Simulation summary

[DFT-PBEsol] hexagonal Ru [P6₃/mmc], step edge parallel to [1̄21̄0] (vicinal tilt toward (0001)) between (101̄1) terraces, unreconstructed, terrace ending in a close pair of planes, one layer high, from the vicinal (30-34) surface with terraces 15.6 Å wide, second lowest-energy edge termination in PBEsol, whose least coordinated atom is Ru with 7 neighbours: relaxation-induced lowering of the step energy E_step per repeat unit along the edge = 69 meV, broken-bond count per step-edge repeat length (terrace contribution subtracted, neighbour cut-off 3.15 Å) = 1.38, periodicity L along the step direction = 2.69 Å, step height h = 2.04 Å
[DFT-r2SCAN] wurtzite GaN alloyed with Y at 16.7% of the cation sites, (0001) film at +2% biaxial strain, one quasi-random Ga40Y8N48 cell, single domain (remark: not checked against measurements): elastic modulus C11 = 263 GPa, elastic modulus C12 = 109 GPa, elastic modulus C13 = 101 GPa, elastic modulus C33 = 255 GPa, elastic modulus C44 = 84 GPa
[HSE06 on r2SCAN+rVV10 geometries] antipolar orthorhombic (Pbca) Hf0.5Zr0.5O2 with Gd on 6.25% of the cation sites and compensating vacancies on 1.56% of the O sites, stress-free, one quasi-random Hf15Zr15Gd2O63 cell (remark: not checked against measurements): ΔE relative to the polar Pca2_1 phase = -6.0 meV per formula unit
[r2SCAN ΔSCF on r2SCAN+rVV10 geometries] bare (110)-oriented molybdenum surface, C atom (in C3H7Si; bonded to 3 H and C) of reacted Si(nPr)Cl3 (split into C3H7Si (on Mo) and 3 × Cl (on Mo)), coverage 0.89 per nm² (remark: not checked against measurements; other products may be lower): initial-state part of the C 1s shift (relative to C bonded to 3 H and C in gaseous Si(nPr)Cl3, after adding the adsorbate-free surface's work function) = 0.06 eV
[transition-state theory on rev-vdW-DF2//r2SCAN+rVV10] amorphous Si3N4 with 4.3 NH2 and 4.3 NH per nm², tricarbonyl(cycloheptatriene)molybdenum adsorbed on a full inhibitor layer of acetic acid (bound by AcOH + NH2* → C2H3O2* + NH3; 4.3 per nm²), 1.16 nm² cell, gas at 10 Pa (remark: not checked against measurements; one patch of a glass that a learned potential made; the slab has a lower form; with estimated vibrations): log10 θ_mol,eq (fractional, non-reactive) at 250 °C = -7.6
[rev-vdW-DF2//r2SCAN+rVV10] rearranged model of OH-containing a-Al₂O₃ with HF adsorbed at an areal density of 7.2 nm⁻², reaction HF(g) → HF(surface, split or whole), 1.11 nm² cell (remark: not checked against measurements; a rebuilt layer, which a real surface needn't reach; one patch of a glass that a learned potential made): ΔEr averaged over coverage from 0 to this value = -1.20 eV, average ΔE of reaction over the coverage range from 5.4 per nm² to the present coverage = -1.13 eV
[r2SCAN+rVV10] Pca2₁ Hf₀.₅Zr₀.₅O₂ with 3.12% Ca on cation sites, compensated by vacancies on 1.56% of O sites, (111) film at 0% biaxial strain, one quasi-random Zr16Hf15CaO63 cell: crystal density = 7.985 g/cc, effective phonon frequency of the polar modes = 304 cm-1
[r2SCAN on PBEsol geometries] cubic Rh [Fm3̄m], carbon atoms inserted at random interstitial positions, 2.9 per 100 lattice sites: N(EF) = 1.2 states/(eV atom)